We ran DFT-PBEsol on K3NbS4 (I-43m) (remark: doubtful: the cell is unstable against strain in DFT) and found that its C11 is 45.42 GPa, its C12 is 4.31 GPa and its C44 is -6.71 GPa.
When KrCl2 (P4_2/mnm) is calculated with DD-r2SCANH, the calculated band-gap energy is 7.71 eV.
When InGaAl4P2Sb4 (Cm) is calculated with GAM (remark: doubtful), the static dielectric constant ε0 is 14.6.
When SnPbGe2Te6 (P312) (-0.5% biaxial strain in the (0001) plane) is calculated with HSE12s+SOC, the calculated band-gap energy is 0.00 eV.